* trigonal MoCrCN (P3m1, #156): PET-OMat-S (machine-learned potential) elastic stiffness c44 239.7 GPa, Poisson's ratio (Hill) 0.234, polycrystalline longitudinal sound velocity 8.550 km/s, transverse wave speed c<sub>T</sub> in a polycrystalline solid 5.042 km/s, elastic Debye temperature θ<sub>D</sub> 788.7 K
* rhombohedral AlInO<sub>3</sub> (R32, #155): MACE-MPA-0 (machine-learned potential) elastic stiffness c44 79.93 GPa, Poisson's ratio (Hill) 0.299
* rhombohedral ordered GaP<sub>0.6</sub>As<sub>0.4</sub> (R3m, #160): MACE-MPA-0 (machine-learned potential) elastic stiffness c44 36.15 GPa, Poisson's ratio (Hill) 0.274, estimated Vickers hardness (empirical correlation) 6.071 GPa, polycrystalline longitudinal sound velocity 5.375 km/s, transverse wave speed c<sub>T</sub> in a polycrystalline solid 2.998 km/s, elastic Debye temperature θ<sub>D</sub> 354.9 K
* rhombohedral W<sub>3</sub>Ta (R-3m, #166): PET-OMAD-S (machine-learned potential) elastic stiffness c44 97.87 GPa, Poisson's ratio (Hill) 0.334, polycrystalline longitudinal sound velocity 4.581 km/s, transverse wave speed c<sub>T</sub> in a polycrystalline solid 2.289 km/s, elastic Debye temperature θ<sub>D</sub> 302.8 K
* tetragonal ordered Rb<sub>0.5</sub>K<sub>0.5</sub>Br (P4/mmm, #123): SevenNet-l3i5 (machine-learned potential) elastic stiffness c44 2.75 GPa, Poisson's ratio (Hill) 0.317, polycrystalline longitudinal sound velocity 2.619 km/s, transverse wave speed c<sub>T</sub> in a polycrystalline solid 1.356 km/s, elastic Debye temperature θ<sub>D</sub> 138.0 K
* trigonal ordered Cd<sub>0.5</sub>Zn<sub>0.5</sub>O (P3m1, #156): SevenNet-0 (machine-learned potential) elastic stiffness c44 20.20 GPa, Poisson's ratio (Hill) 0.390, polycrystalline longitudinal sound velocity 4.852 km/s, transverse wave speed c<sub>T</sub> in a polycrystalline solid 2.061 km/s, elastic Debye temperature θ<sub>D</sub> 283.8 K
* trigonal GaCuPtAs (P3m1, #156): MACE-MPA-0 (machine-learned potential) elastic stiffness c44 33.37 GPa, Poisson's ratio (Hill) 0.394
* rhombohedral PtCs<sub>2</sub>Cl<sub>3</sub>Br<sub>3</sub> (R3m, #160): PBE elastic stiffness c44 4.27 GPa, largest normal-mode wavenumber at the simulation cell's Brillouin-zone center 300.9 1/cm